Calculated properties

At the DFT (PBEsol) level, a (10-10)-oriented surface of VN (P6₃/mmc, hexagonal) (9.5 Å thick layer) (remark: doubtful: it includes the strain energy of another functional's geometry) shows a surface energy γ of 2.3 J m⁻².
According to MACE-MPA-0 (machine-learned potential), the (10-10) surface of YAuSn (P63mc) (8.2 Å film) has a surface energy γ of 1.1 J m⁻².
According to DFT (PBE), a (11-20)-oriented surface of lithium niobite (NbLiO₂) (7.3 Å thick layer) has a surface energy γ of 2.1 J m⁻².
According to DFT-LDA, a (0001)-oriented surface of 4H-Ag (16.4 Å thick layer) (remark: doubtful: it includes the strain energy of another functional's geometry) has a surface energy γ of 1.2 J m⁻². As measured, Ag (Fm-3m) has a mean surface energy of 1.14 J/m².